KAgS in P63/mmc, element: K
functional: r2SCAN, harmonic
RMS displacement of K along one axis at 298 K (r2SCAN): 0.138 Å